Calculated properties

At the RPBE level, a Ge dangling bond with mixed back-bonding (two Si, one Ge) near SiO2-covered relaxed Si0.75Ge0.25(001) (0.9 Å into the Si0.75Ge0.25 from interface 1, total charge 0, reaction: Ge• + HF → Ge-F + H) (remark: one path at one site in one model; the released atom ends up bonded, not free; not checked against measurements) shows an initial-state energy relative to the isolated neutral dangling bond and gas-phase HF of 0.17 eV and a transition-state energy relative to the isolated neutral dangling bond and gas-phase HF of 1.41 eV. At the r2SCAN+rVV10 level, a Ge dangling bond (backed by three Ge) near the interface of GeO2 on Ge(001) (1.5 Å into the Ge from interface 2, total charge 0, reaction: Ge• + HF → Ge-F + H) (remark: one path at one site in one model; the released atom ends up bonded, not free; not checked against measurements) shows an initial-state energy relative to the isolated neutral dangling bond and gas-phase HF of -0.50 eV, a transition-state energy relative to the isolated neutral dangling bond and gas-phase HF of 1.08 eV and an EFS − E(DB⁰) − E(HF, gas) of 0.61 eV.